1. Σ3 (111) symmetric tilt grain boundary about the [1$\bar{1}$0] axis in CsCl-type NiAl, with Cl substituting for Ni, number of solute atoms per unit GB area = 7.04 nm⁻²: r2SCAN meta-GGA (remark: the solute changed the boundary's structure; the solute may have parted the grains) minimum Cl-Al distance 2.31 Å, net Bader charge of the Cl solute atom -0.93 e, expansion normal to the boundary relative to the clean boundary 2.45 Å
2. purple plague (AuAl$_{2}$) (Fm$\bar{3}$m), Cl interstitial (Cl$_{\mathrm{i}}$), most favorable site, Cl coordination: 4 Al + 1 Au, host Au off-lattice: r2SCAN meta-GGA minimum Cl-Al distance 2.54 Å, minimum Cl-Au distance 3.20 Å, distance from Cl to the nearest ideal Au lattice site (vacant) 0.87 Å
3. the Al-terminated θ-CuAl2(110) / 3.3 Cl atoms per nm² / Al2-terminated θ-CuAl2(110) junction, listed from the bottom up, close-packed rows parallel: r2SCAN meta-GGA (remark: an idealized interface; a lower structure may exist) minimum Cl-Al distance 2.33 Å, minimum Cl-Cu distance 3.18 Å
4. rhodium aluminide (RhAl) (Pm$\bar{3}$m), Cl$_{\mathrm{i}}$ diffusion, highest-energy TS for 3D migration, Cl coordination: 4 Al + 2 Rh: r2SCAN meta-GGA minimum Cl-Al distance 2.10 Å, minimum Cl-Rh distance 2.14 Å, Cl offset from the nearest ideal Rh position 1.56 Å, jump length of Cl 1.26 Å
5. Σ3 (112) symmetric tilt grain boundary about the [1$\bar{1}$0] axis in CsCl-type RuAl, with Cl substituting for Ru, number of solute atoms per unit GB area = 4.59 nm⁻²: r2SCAN meta-GGA minimum Cl-Al distance 2.46 Å, minimum Cl-Ru distance 2.48 Å, net Bader charge of the Cl solute atom -0.90 e, expansion normal to the boundary relative to the clean boundary 0.15 Å
6. Cl at the asymmetric 35.4° grain boundary (1 -4 1)/(-11 -4 5) (Σ27) in L12 Al3Sc, lowest arrangement found, 1.88 solute atoms per nm²: r2SCAN meta-GGA (remark: the solute changed the boundary's structure; a lower structure may exist) minimum Cl-Al distance 2.27 Å, average Voronoi volume per Cl solute atom 22.3 Å3